Calculated properties

monoclinic HfO2 in P21/c, S on O's site next to Ti on Hf's site, charge -1, spin 1/2, on the O site with 3 Hf at a mean 2.08 Å, about C1 symmetry, nucleus: Hf with 6 O at 2.04 to 2.29 Å and 1 S at 2.49 Å, 3.95 Å from the atom with the most spin by DFT-HSE06 (remark: hardly checked against measurements for such a metal; the isotropic part lacks core polarization) → ¹⁷⁷Hf principal hyperfine coupling constant (smallest in magnitude) 7.71 MHz, ¹⁷⁷Hf principal hyperfine coupling constant (middle by magnitude) 7.84 MHz, ¹⁷⁷Hf A-tensor eigenvalue of largest magnitude 9.63 MHz